Simulation summary

H-terminated 4H-SiC(000-1), reaction SiH3(g) + H* → SiH4(g) (abstraction by a radical) at a surface C atom, 0.98 nm² cell by transition-state theory on HSE06-D3(BJ)//r²SCAN+rVV10 with a ωB97M-V cluster correction (remark: r2SCAN+rVV10 missed its lab check on barriers) => log10 of the rate of crossing the barrier in s⁻¹ (from the gas at 1 Torr, per free site, 1100 °C) 3.1, log10 of the rate of crossing the barrier in s⁻¹ (from the gas at 1 Torr, per free site, 1350 °C) 3.5, log10 of the rate of crossing the barrier in s⁻¹ (from the gas at 1 Torr, per free site, 1600 °C) 3.8
Si(001)-2x1:Cl, reaction H2(g) + Cl* → H* + HCl(g) (exchange with a surface group; the two bonds swap partners) at a surface Ge atom next to Ge, 2.36 nm² cell by transition-state theory on r²SCAN+rVV10 (remark: not checked against measurements) => log10 of the rate of crossing the barrier in s⁻¹ (from the gas at 1 Torr, per free site, 400 °C) -9.3, log10 of the rate of crossing the barrier in s⁻¹ (from the gas at 1 Torr, per free site, 600 °C) -6.2, log10 of the rate of crossing the barrier in s⁻¹ (from the gas at 1 Torr, per free site, 800 °C) -4.2, log10 of the rate of crossing the barrier in s⁻¹ (from the gas at 1 Torr, per free site, 1000 °C) -2.9
hydroxyl-covered α-Al2O3(0001) surface bearing 15.3 bridging OH groups nm⁻², reaction (O)2AlMe* + H2O → (O)2Al(OH)* + CH4 (co-reactant's ligand exchange; following O-H* + AlMe3 → O-AlMe2* + CH4 and then O-H* + O-AlMe2* → (O)2AlMe* + CH4; the grafted Al is bonded to one Al, two O and one OH of the surface), 1.37 nm² cell by transition-state theory on RPBE//r²SCAN+rVV10 (remark: r2SCAN+rVV10 missed its lab check on barriers; a higher saddle may lie on the way) => log10 of the rate of crossing the barrier in s⁻¹ (from the gas at 1 Torr, per free site, 100 °C) -14.6, log10 of the rate of crossing the barrier in s⁻¹ (from the gas at 1 Torr, per free site, 200 °C) -11.2, log10 of the rate of crossing the barrier in s⁻¹ (from the gas at 1 Torr, per free site, 300 °C) -8.9, log10 of the rate of crossing the barrier in s⁻¹ (from the gas at 1 Torr, per free site, 400 °C) -7.3, log10 of the rate constant of crossing the barrier in s⁻¹ (from the adsorbed state, 100 °C) -7.5, log10 of the rate constant of crossing the barrier in s⁻¹ (from the adsorbed state, 200 °C) -3.4
otherwise H-covered Si(001) with a (2×1) reconstruction, reaction GeCl2(g) → GeCl2* (addition to dangling bonds; the Ge atom bridges the two sites) at the two atoms of one dimer (bare Si and bare Si), 2.36 nm² cell by transition-state theory on rev-vdW-DF2//r²SCAN+rVV10 (remark: r2SCAN+rVV10 missed its lab check on barriers; a barrierless path may exist; a lower path may exist) => log10 of the rate of crossing the barrier in s⁻¹ (from the gas at 1 Torr, per free site, 1000 °C) 4.3, log10 of the rate constant of crossing the barrier in s⁻¹ (from the adsorbed state, 400 °C) 3.4, log10 of the rate constant of crossing the barrier in s⁻¹ (from the adsorbed state, 600 °C) 5.6, log10 of the rate constant of crossing the barrier in s⁻¹ (from the adsorbed state, 800 °C) 6.9, log10 of the rate constant of crossing the barrier in s⁻¹ (from the adsorbed state, 1000 °C) 7.8
hydroxylated rutile SnO2(110) with 4.7 terminal OH and 4.7 bridging OH per nm², reaction OH* + CF3COOH → O2CCF3* + H2O (surface group's replacement), 1.29 nm² cell by transition-state theory on r²SCAN+rVV10 (remark: not checked against measurements; sensitive to the slab's thickness) => log10 of the rate of crossing the barrier in s⁻¹ (from the gas at 1 Torr, per free site, 100 °C) -1.0, log10 of the rate of crossing the barrier in s⁻¹ (from the gas at 1 Torr, per free site, 200 °C) -0.9, log10 of the rate of crossing the barrier in s⁻¹ (from the gas at 1 Torr, per free site, 300 °C) -0.8, log10 of the rate of crossing the barrier in s⁻¹ (from the gas at 1 Torr, per free site, 400 °C) -0.7, log10 of the rate constant of crossing the barrier in s⁻¹ (from the adsorbed state, 100 °C) 0.2, log10 of the rate constant of crossing the barrier in s⁻¹ (from the adsorbed state, 200 °C) 2.7
α-cristobalite SiO2(101) slab terminated by 4.9 single Si–OH groups per nm² of surface, etch step (*NH)(*O)2SiF + H2O(g) → (*NH)(*O)SiF(OH) + *OH (H2O breaking the Si-O back bond; NH in place of one of the site's O neighbours), 1.63 nm² cell by transition-state theory on HSE06-D3(BJ)//r²SCAN+rVV10 with a CCSD(T) cluster correction (remark: r2SCAN+rVV10 missed its lab check on barriers; a higher saddle may lie on the way) => log10 of the rate of crossing the barrier in s⁻¹ (from the gas at 1 Torr, per free site, 25 °C) -21.1, log10 of the rate of crossing the barrier in s⁻¹ (from the gas at 1 Torr, per free site, 250 °C) -11.3, log10 of the rate of crossing the barrier in s⁻¹ (from the gas at 1 Torr, per free site, 600 °C) -6.0, log10 of the rate constant of crossing the barrier in s⁻¹ (from the adsorbed state, 25 °C) -20.5, log10 of the rate constant of crossing the barrier in s⁻¹ (from the adsorbed state, 250 °C) -6.7, log10 of the rate constant of crossing the barrier in s⁻¹ (from the adsorbed state, 600 °C) 0.6
amorphous Si3N4 with 4.3 F and 4.3 NH per nm², etch step (*N)2SiF2 + FNO(g) → (*N)SiF3 + *N(NO) (FNO breaking the Si-N back bond; once the site has reacted with 1 HF), at the Si that starts bonded to F at 1.58, F at 1.58, N at 1.72 and N at 1.74 Å, whose 1.72 Å bond breaks, 1.16 nm² cell by transition-state theory on HSE06-D3(BJ)//r²SCAN+rVV10 (remark: r2SCAN+rVV10 missed its lab check on barriers; a lower path may exist; its edge-sharing tetrahedra may be unusually reactive; one patch of a glass that a learned potential made; one site of one small amorphous model; the surface is metastable, as it has a lower form) => log10 of the rate of crossing the barrier in s⁻¹ (from the gas at 1 Torr, per free site, 25 °C) -9.1, log10 of the rate of crossing the barrier in s⁻¹ (from the gas at 1 Torr, per free site, 250 °C) -4.7, log10 of the rate of crossing the barrier in s⁻¹ (from the gas at 1 Torr, per free site, 600 °C) -2.1, log10 of the rate constant of crossing the barrier in s⁻¹ (from the adsorbed state, 25 °C) -4.0, log10 of the rate constant of crossing the barrier in s⁻¹ (from the adsorbed state, 250 °C) 2.6, log10 of the rate constant of crossing the barrier in s⁻¹ (from the adsorbed state, 600 °C) 6.0
otherwise H-covered Ge(001) with a (2×1) reconstruction, reaction Ge2H6(g) → GeH3* + GeH3* (dissociative adsorption; GeH3 goes to the Sn atom and GeH3 to the Ge atom) at the two atoms of one dimer (bare Ge and bare Sn), 2.56 nm² cell by transition-state theory on RPBE//r²SCAN+rVV10 (remark: r2SCAN+rVV10 missed its lab check on barriers; a lower path may exist) => log10 of the rate of crossing the barrier in s⁻¹ (from the gas at 1 Torr, per free site, 300 °C) -9.2, log10 of the rate of crossing the barrier in s⁻¹ (from the gas at 1 Torr, per free site, 400 °C) -7.6, log10 of the rate of crossing the barrier in s⁻¹ (from the gas at 1 Torr, per free site, 500 °C) -6.3
H-covered 2×2 AlN(0001) with adsorbed N adatoms, reaction Ga(CH3)3(g) + H* → Ga(CH3)2* + CH4(g) (exchange with a surface group; the molecule's C atom bonds to the surface group's H atom, and the rest of the molecule stays on the surface) at a surface N adatom, 1.00 nm² cell by transition-state theory on HSE06-D3(BJ)//r²SCAN+rVV10 (remark: not checked against measurements; a higher saddle may lie on the way) => log10 of the rate of crossing the barrier in s⁻¹ (from the gas at 1 Torr, per free site, 1100 °C) -0.8, log10 of the rate of crossing the barrier in s⁻¹ (from the gas at 1 Torr, per free site, 1350 °C) -0.5, log10 of the rate of crossing the barrier in s⁻¹ (from the gas at 1 Torr, per free site, 1600 °C) -0.2, log10 of the rate constant of crossing the barrier in s⁻¹ (from the adsorbed state, 1100 °C) 7.1, log10 of the rate constant of crossing the barrier in s⁻¹ (from the adsorbed state, 1350 °C) 8.0, log10 of the rate constant of crossing the barrier in s⁻¹ (from the adsorbed state, 1600 °C) 8.6
otherwise H-covered Ge(001) with a (2×1) reconstruction, reaction Si3H8(g) → SiH(SiH3)2* + H* (dissociative adsorption) at the two atoms of one dimer (bare Ge and bare Ge), 2.56 nm² cell by transition-state theory on rev-vdW-DF2//r²SCAN+rVV10 (remark: r2SCAN+rVV10 missed its lab check on barriers) => log10 of the rate of crossing the barrier in s⁻¹ (from the gas at 1 Torr, per free site, 300 °C) -0.2, log10 of the rate of crossing the barrier in s⁻¹ (from the gas at 1 Torr, per free site, 400 °C) -0.1, log10 of the rate of crossing the barrier in s⁻¹ (from the gas at 1 Torr, per free site, 500 °C) 0.0, log10 of the rate constant of crossing the barrier in s⁻¹ (from the adsorbed state, 300 °C) 7.4, log10 of the rate constant of crossing the barrier in s⁻¹ (from the adsorbed state, 400 °C) 8.2, log10 of the rate constant of crossing the barrier in s⁻¹ (from the adsorbed state, 500 °C) 8.7
hydroxylated ZrO2 (monoclinic) (001), 7.5 bridging OH/nm^2, reaction O-HfCl3* + H2O → O-HfCl2(OH)* + HCl (co-reactant's ligand exchange; following O-H* + HfCl4 → O-HfCl3* + HCl; the grafted Hf is bonded to two O and one OH of the surface), 1.07 nm² cell by transition-state theory on rev-vdW-DF2//r²SCAN+rVV10 (remark: r2SCAN+rVV10 missed its lab check on barriers; a higher saddle may lie on the way; a lower path may exist; other bonds change too; the barrier may be largely the molecule's release from another site; the products lie above the transition state) => log10 of the rate of crossing the barrier in s⁻¹ (from the gas at 1 Torr, per free site, 200 °C) 2.0, log10 of the rate of crossing the barrier in s⁻¹ (from the gas at 1 Torr, per free site, 300 °C) 1.8, log10 of the rate of crossing the barrier in s⁻¹ (from the gas at 1 Torr, per free site, 400 °C) 1.6, log10 of the rate constant of crossing the barrier in s⁻¹ (from the adsorbed state, 100 °C) 0.0, log10 of the rate constant of crossing the barrier in s⁻¹ (from the adsorbed state, 200 °C) 2.5, log10 of the rate constant of crossing the barrier in s⁻¹ (from the adsorbed state, 300 °C) 4.2
clean 2×1-reconstructed Si(001) surface with one Sn atom at the nearest like surface site to which the reaction site is not bonded, reaction SiH4(g) → SiH3* + H* (dissociative adsorption) at the two atoms of one dimer (bare Si and bare Si), 2.36 nm² cell by transition-state theory on r²SCAN+rVV10 (remark: this method missed its lab check on barriers) => log10 of the rate of crossing the barrier in s⁻¹ (from the gas at 1 Torr, per free site, 400 °C) 3.4, log10 of the rate of crossing the barrier in s⁻¹ (from the gas at 1 Torr, per free site, 600 °C) 3.3, log10 of the rate of crossing the barrier in s⁻¹ (from the gas at 1 Torr, per free site, 800 °C) 3.3, log10 of the rate of crossing the barrier in s⁻¹ (from the gas at 1 Torr, per free site, 1000 °C) 3.4, log10 of the rate constant of crossing the barrier in s⁻¹ (from the adsorbed state, 400 °C) 10.3, log10 of the rate constant of crossing the barrier in s⁻¹ (from the adsorbed state, 600 °C) 10.6
amorphous InGaZnO4 surface with an OH density of 6.9 nm⁻², reaction O-ZrCl3* + H2O → O-ZrCl2(OH)* + HCl (co-reactant's ligand exchange; following O-H* + ZrCl4 → O-ZrCl3* + HCl; the grafted Zr is bonded to one O and one OH of the surface), 1.16 nm² cell by transition-state theory on RPBE//r²SCAN+rVV10 (remark: r2SCAN+rVV10 missed its lab check on barriers; a higher saddle may lie on the way; one patch of a glass that a learned potential made; other bonds change too; the products lie above the transition state; the reference surface relaxed to a lower form) => log10 of the rate of crossing the barrier in s⁻¹ (from the gas at 1 Torr, per free site, 200 °C) -0.2, log10 of the rate of crossing the barrier in s⁻¹ (from the gas at 1 Torr, per free site, 300 °C) 0.4, log10 of the rate of crossing the barrier in s⁻¹ (from the gas at 1 Torr, per free site, 400 °C) 0.9, log10 of the rate constant of crossing the barrier in s⁻¹ (from the adsorbed state, 100 °C) 2.1, log10 of the rate constant of crossing the barrier in s⁻¹ (from the adsorbed state, 200 °C) 4.5, log10 of the rate constant of crossing the barrier in s⁻¹ (from the adsorbed state, 300 °C) 6.1
a-HfO2 surface, F surface density 6.7 nm⁻², ligand transfer F* + SiHCl(CH3)2 → H* + SiFCl(CH3)2, which hands H to a top Hf atom (originally bonded to 5 F and 1 O), 1.19 nm² cell by transition-state theory on rev-vdW-DF2//r²SCAN+rVV10 (remark: r2SCAN+rVV10 missed its lab check on barriers; a higher saddle may lie on the way; one patch of a glass that a learned potential made; the barrier may be largely the molecule's release from another site; the products lie above the transition state; the surface is metastable, as it has a lower form) => log10 of the rate of crossing the barrier in s⁻¹ (from the gas at 1 Torr, per free site, 150 °C) -7.5, log10 of the rate of crossing the barrier in s⁻¹ (from the gas at 1 Torr, per free site, 250 °C) -6.1, log10 of the rate of crossing the barrier in s⁻¹ (from the gas at 1 Torr, per free site, 350 °C) -5.1, log10 of the rate constant of crossing the barrier in s⁻¹ (from the adsorbed state, 150 °C) -4.9, log10 of the rate constant of crossing the barrier in s⁻¹ (from the adsorbed state, 250 °C) -1.7, log10 of the rate constant of crossing the barrier in s⁻¹ (from the adsorbed state, 350 °C) 0.4
clean Si0.25Ge0.75(001)-2×1, strained to the lattice of Si (−3.0%), reaction SiH3CH3(g) → SiH2CH3* + H* (dissociative adsorption) at the two atoms of one dimer (bare Si and bare Si), 2.36 nm² cell by transition-state theory on r²SCAN+rVV10 (remark: this method missed its lab check on barriers; one random arrangement of the alloy) => log10 of the rate of crossing the barrier in s⁻¹ (from the gas at 1 Torr, per free site, 300 °C) 3.1, log10 of the rate of crossing the barrier in s⁻¹ (from the gas at 1 Torr, per free site, 400 °C) 2.9, log10 of the rate of crossing the barrier in s⁻¹ (from the gas at 1 Torr, per free site, 500 °C) 2.8, log10 of the rate constant of crossing the barrier in s⁻¹ (from the adsorbed state, 300 °C) 9.6, log10 of the rate constant of crossing the barrier in s⁻¹ (from the adsorbed state, 400 °C) 9.9, log10 of the rate constant of crossing the barrier in s⁻¹ (from the adsorbed state, 500 °C) 10.2
otherwise clean GaN(10-10), reaction NH3(g) + CH3* → NH2* + CH4(g) (exchange with a surface group; the molecule's H atom bonds to the surface group's C atom, and the rest of the molecule stays on the surface) at a surface Al atom next to N, a neighbouring N bears H, 1.32 nm² cell by transition-state theory on ωB97M-V//r²SCAN+rVV10 (remark: not checked against measurements) => log10 of the rate of crossing the barrier in s⁻¹ (from the gas at 1 Torr, per free site, 700 °C) 2.7, log10 of the rate of crossing the barrier in s⁻¹ (from the gas at 1 Torr, per free site, 900 °C) 2.6, log10 of the rate of crossing the barrier in s⁻¹ (from the gas at 1 Torr, per free site, 1100 °C) 2.5, log10 of the rate constant of crossing the barrier in s⁻¹ (from the adsorbed state, 700 °C) 6.0, log10 of the rate constant of crossing the barrier in s⁻¹ (from the adsorbed state, 900 °C) 7.2, log10 of the rate constant of crossing the barrier in s⁻¹ (from the adsorbed state, 1100 °C) 8.1
clean TiO2(110) (rutile), etch step CF4(g) → CF3 (on 1 O and 1 Ti) + F (on 1 Ti) (CF4 breaking its C-F bond), 1.15 nm² cell by transition-state theory on r²SCAN+rVV10 (remark: not checked against measurements; sensitive to the slab's thickness) => log10 of the rate of crossing the barrier in s⁻¹ (from the gas at 1 Torr, per free site, 25 °C) -31.2, log10 of the rate of crossing the barrier in s⁻¹ (from the gas at 1 Torr, per free site, 250 °C) -16.8, log10 of the rate of crossing the barrier in s⁻¹ (from the gas at 1 Torr, per free site, 600 °C) -8.9, log10 of the rate constant of crossing the barrier in s⁻¹ (from the adsorbed state, 25 °C) -27.5, log10 of the rate constant of crossing the barrier in s⁻¹ (from the adsorbed state, 250 °C) -10.3, log10 of the rate constant of crossing the barrier in s⁻¹ (from the adsorbed state, 600 °C) -1.2
alpha-AlF3 (01-12), 6-fold coordinated site, ligand transfer F* + SiCl4 → Cl* + SiFCl3, which hands Cl to a top Al atom (originally bonded to 6 F; already with 1 Cl in place of as many F), 1.92 nm² cell by transition-state theory on r²SCAN+rVV10 (remark: this method missed its lab check on barriers; the products lie above the transition state) => log10 of the rate of crossing the barrier in s⁻¹ (from the gas at 1 Torr, per free site, 150 °C) -14.0, log10 of the rate of crossing the barrier in s⁻¹ (from the gas at 1 Torr, per free site, 250 °C) -11.2, log10 of the rate of crossing the barrier in s⁻¹ (from the gas at 1 Torr, per free site, 350 °C) -9.3, log10 of the rate constant of crossing the barrier in s⁻¹ (from the adsorbed state, 150 °C) -9.6, log10 of the rate constant of crossing the barrier in s⁻¹ (from the adsorbed state, 250 °C) -5.5, log10 of the rate constant of crossing the barrier in s⁻¹ (from the adsorbed state, 350 °C) -2.7
GaN(0001) surface with hydrogen adatoms, reaction InCH3(g) + H* → InH(CH3)* (insertion in a surface bond) at a surface Ga atom, H on three top atoms in four, 1.05 nm² cell by transition-state theory on rev-vdW-DF2//r²SCAN+rVV10 (remark: not checked against measurements) => log10 of the rate of crossing the barrier in s⁻¹ (from the gas at 1 Torr, per free site, 700 °C) 3.8, log10 of the rate of crossing the barrier in s⁻¹ (from the gas at 1 Torr, per free site, 900 °C) 3.6, log10 of the rate of crossing the barrier in s⁻¹ (from the gas at 1 Torr, per free site, 1100 °C) 3.5, log10 of the rate constant of crossing the barrier in s⁻¹ (from the adsorbed state, 700 °C) 5.0, log10 of the rate constant of crossing the barrier in s⁻¹ (from the adsorbed state, 900 °C) 6.3, log10 of the rate constant of crossing the barrier in s⁻¹ (from the adsorbed state, 1100 °C) 7.3
F-terminated bixbyite In2O3(111) (3.4 F nm⁻²), ligand transfer F* + SiCl2(CH3)2 → Cl* + SiFCl(CH3)2, which hands Cl to a top In atom (originally bonded to 3 O and 3 F), 1.78 nm² cell by transition-state theory on r²SCAN+rVV10 (remark: this method missed its lab check on barriers) => log10 of the rate of crossing the barrier in s⁻¹ (from the gas at 1 Torr, per free site, 150 °C) -4.4, log10 of the rate of crossing the barrier in s⁻¹ (from the gas at 1 Torr, per free site, 250 °C) -3.6, log10 of the rate of crossing the barrier in s⁻¹ (from the gas at 1 Torr, per free site, 350 °C) -3.0, log10 of the rate constant of crossing the barrier in s⁻¹ (from the adsorbed state, 150 °C) 2.0, log10 of the rate constant of crossing the barrier in s⁻¹ (from the adsorbed state, 250 °C) 3.8, log10 of the rate constant of crossing the barrier in s⁻¹ (from the adsorbed state, 350 °C) 5.0